DFT results

crystal & system & functional & result \\
\hline
gaseous C2H3 & name: vinyl radical & ωB97X-D3(BJ) & internuclear separation R(C–C) 1.303 Å; shortest carbon–hydrogen bond length 1.082 Å; largest carbon–hydrogen bond length 1.093 Å \\
gaseous CMe⁺ & singlet, cation of: methylcarbon & ωB97X-D3(BJ) & internuclear separation R(C–C) 1.359 Å \\
product complex of the gas-phase reaction HfCpCl3 + Si(OCH3)(OSiH3)3 → Hf(OSi(OSiH3)3)Cl3 + cyclo[CH(CH3)CHCHCHCH] & singlet; second reactant: a molecular model of a methoxy group; surface modeled: silica & ωB97X-D3(BJ) & C–C distance (bond formed in the reaction) 1.53 Å; bond order (Mayer) of the C-C bond created by the reaction 1.07 \\
reactant complex for Al(CH$_3$)$_3$ + Si(OCH$_3$)(OSiH$_3$)$_3$ → Al(OSi(OSiH$_3$)$_3$)(CH$_3$)$_2$ + C$_2$H$_6$ in the gas phase & singlet; second reactant: a molecular model of a methoxy group; surface modeled: silica & ωB97X-D3(BJ) & C–C distance (bond formed in the reaction) 3.33 Å; bond order (Mayer) of the C-C bond created by the reaction 0.00 \\